DFT results

Formula  Symmetry  Functional  Bulk modulus [GPa]
Ti11Se4  C2/m, monoclinic  DFT (r2SCAN)  123
La2Zn5Al  Amm2, orthorhombic  DFT-PBEsol  71